Calculated properties

Calculations on Pb$_3$Bi$_2$Se$_6$ in R-3m with r2SCAN+rVV10 (remark: without LO-TO splitting) yield a highest-frequency Γ mode without LO–TO splitting of 171 cm^-1.
With PBEsol, we obtain for CdSc$_2$ZrO in P4/mmm a formation energy from the elements of -1.4 eV per atom.
Calculations on AlGa3Te6 in P1 with PBEsol yield a bulk modulus K of 27 GPa.
Calculations on Cs$_2$NaInI$_4$ in P2/m (+1% isotropic strain within the (001) plane) with MACE-MPA-0 (machine-learned potential) yield a cell volume per atom of 50 Å³ per atom.
Calculations on NbTiAl in Imma with PBEsol yield a bulk modulus K of 140 GPa.
Calculations on In$_3$AlSe$_6$ in Cm with rVV10 yield a lowest optical phonon frequency at Γ (imaginary shown as negative) of -25.05 cm^-1.
With r²SCAN, we obtain for Li$_2$CdSiSe$_4$ in I-4 (-2.4% [100] uniaxial strain) a theoretical minimum direct band gap of 2.960 eV.
Calculations on TiNiSi$_4$ in R-3m with SCAN+rVV10 yield a formation energy from the elements of -0.3 eV per atom.
With PET-MAD-S 1.6 (machine-learned potential), we obtain for RaMgPH in P3m1 (lattice parameters set to RaMgAsH values) a lowest optical phonon frequency at Γ (imaginary shown as negative) of 93.96 cm^-1.
Experimentally, La2O3 (C-form, Ia-3) has an optical gap of 5.6 eV (film, onset of strong absorption, UV absorption edge). Calculations on La2O3 in R-3c with MS2 yield a theoretical minimum direct band gap of 4.293 eV.
Calculations on Ti$_5$CuAl$_4$ in P4/mmm with EAM (force field) yield a single-crystal elastic constant C44 of 33.44 GPa, a polycrystalline Poisson's ratio ν (Hill average) of 0.348, a v$_L$ (polycrystal) of 5.213 km/s, a polycrystalline transverse sound velocity of 2.515 km/s and a Debye temperature derived from elastic moduli of 328.4 K.
Calculations on HfFeNiSi2 in I-4m2 with r2SCAN+SOC yield a mean density of states in a window of roughly ±0.2 eV centred on E$_F$ of 0.477 states/eV per atom.